rhombohedral TaNb6Co6 (10-11) (#166), 4.2 Å film by PET-OMat-S (machine-learned potential) → surface energy σ 2.60 J/m^2
trirutile-type MgBi2O6, Ta_Bi, 1 in 8 by r2SCAN meta-GGA → lattice constant a 4.831 Å, cell parameter along the c axis 9.683 Å, average nearest-neighbor distance at the 6-coordinate dopant site 2.000 Å, change in cell volume per atom -1.286 %